compound; case; theory; remark; result
clean TiN(100); "reaction Ru(EtCp)2 → C14H17Ru* + H* (by C-H scission, on the surface's metal atoms; Ru(EtCp)2 = bis(ethylcyclopentadienyl)ruthenium) at a full inhibitor layer of pentanenitrile (bound by BuCN → C5H8N* + ½ H2; 2.8 per nm²), less one molecule per cell,, 1.78 nm² cell, gas at 10 Pa"; transition-state theory on optB88-vdW//r2SCAN+rVV10; "not checked against measurements; its electronic state is in doubt; no saddle was found; the products lie above the transition state; with estimated vibrations"; log10 of the reaction probability per surface collision at 250 °C -4.1
clean ruthenium (0001) surface; reaction AlHMe2 → AlHMe* + Me* (AlHMe2 = hydridodimethylaluminium), 1.01 nm² cell, gas at 10 Pa; transition-state theory on r2SCAN+rVV10; "this method missed its lab check on sticking probabilities; an upper limit; no saddle was found"; log10 of the reaction probability per surface collision at 250 °C 0.0
methyl-terminated amorphous SiO2 with residual OH (2.8 Si-CH3 and 1.4 OH per nm²), a model of SiOCH; "reaction [C2H3O2]* + Ru(PhEt)(Et-chd) → [C2H3O2]Ru(PhEt)* + Et-chd (Ru(PhEt)(Et-chd) = (1-ethyl-1,4-cyclohexadiene)(ethylbenzene)ruthenium) at a full inhibitor layer of acetic acid (bound by AcOH + OH* → C2H3O2* + H2O; 0.7 per nm²), 1.45 nm² cell, gas at 10 Pa"; transition-state theory on HSE06-D3(BJ)//r2SCAN+rVV10; "not checked against measurements; no saddle was found; one patch of a glass that a learned potential made; the products lie above the transition state; the slab may have a lower form; with estimated vibrations"; log10 of the reaction probability per surface collision at 250 °C -25.5
clean copper (111) surface; "reaction [C2H5S]* + Ru(EtCp)2 → EtCp* + [C2H5S]Ru(EtCp) (Ru(EtCp)2 = bis(ethylcyclopentadienyl)ruthenium) at a full inhibitor layer of ethanethiol (bound by EtSH → C2H5S* + ½ H2; 6.1 per nm²), 1.48 nm² cell, gas at 10 Pa"; transition-state theory on rev-vdW-DF2//r2SCAN+rVV10; "not checked against measurements; a higher saddle may lie on the way; a surface atom is drawn up, over an unknown barrier; an inhibitor lifts off the surface, over an unknown barrier; from a constrained structure, not a true saddle; with estimated vibrations"; log10 of the reaction probability per surface collision at 250 °C -38.1
bare amorphous HfO2; "reaction [C6H5N]H* + MoO2Cl2 → [C6H5N]MoO2Cl* + HCl at a full inhibitor layer of aniline (bound by aniline → C6H6N* + H*; 1.7 per nm²), less one molecule per cell,, 1.19 nm² cell, gas at 10 Pa"; transition-state theory on optB88-vdW//r2SCAN+rVV10; "not checked against measurements; one patch of a glass that a learned potential made; the reference layer relaxed to a lower form; with estimated vibrations"; log10 of the reaction probability per surface collision at 400 °C 0.0